Q: What does LDA give for 2H-SnS2 [P-3m1]?
A: The lowest optical phonon at the zone centre (negative if imaginary) is 204.7 cm⁻¹.

Task: estimate the vdW-DF-C09 result for zinc blende CdSe [No. 216] (+3% uniaxial strain along [001], other dimensions held).
Answer: lowest optical phonon at the zone centre (negative if imaginary) 164.5 cm⁻¹

Task: estimate the SevenNet-0 (machine-learned potential) result for CrBi2SnO6 [No. 146].
Answer: lowest optical phonon at the zone centre (negative if imaginary) 68.81 cm⁻¹

Q: What does GFN1-xTB (tight binding) give for a nanosheet of PtSe2 (+1.5% biaxial strain in its plane)?
A: The lowest optical phonon at the zone centre (negative if imaginary) is 145.5 cm⁻¹.

Q: What does PBE give for a nanosheet of Al2SeS?
A: The lowest optical phonon at the zone centre (negative if imaginary) is 72.27 cm⁻¹.

Task: estimate the PET-MAD-S 1.6 (machine-learned potential) result for rutile GeO2 [P42/mnm] (at 4.5 GPa).
Answer: lowest optical phonon at the zone centre (negative if imaginary) 162.9 cm⁻¹

Q: What does r2SCAN give for Ga3AsP2O12 [No. 5] (-0.8% biaxial strain in the (100) plane)?
A: The lowest optical phonon at the zone centre (negative if imaginary) is 51.39 cm⁻¹, the mean electronic relative permittivity is 2.715 and the long-wavelength refractive index (mean over directions) is 1.648.

Q: What does SevenNet-0 (machine-learned potential) give for Ni3Si [No. 221]?
A: The lowest optical phonon at the zone centre (negative if imaginary) is 130.3 cm⁻¹.

Task: estimate the bond-order (force field) result for Cd2TeSe [P-4m2] (-1.5% biaxial strain in the (001) plane).
Answer: lowest optical phonon at the zone centre (negative if imaginary) 78.68 cm⁻¹

Task: estimate the PBE result for Ge2SSe [No. 166] (at 0.5 GPa).
Answer: lowest optical phonon at the zone centre (negative if imaginary) -106.3 cm⁻¹

Task: estimate the LDA result for YGa2AlN4 [P2/m].
Answer: lowest optical phonon at the zone centre (negative if imaginary) -86.79 cm⁻¹, mean electronic relative permittivity 8.221 and long-wavelength refractive index (mean over directions) 2.867

Task: estimate the GFN1-xTB (tight binding) result for Si2GeSn [No. 115] (-3% uniaxial strain along [001]).
Answer: lowest optical phonon at the zone centre (negative if imaginary) 34.76 cm⁻¹